{"compound": "CsZnAs", "space_group": "C2/m", "method": "HSE06 hybrid DFT", "heat of formation [eV atom⁻¹]": -0.50}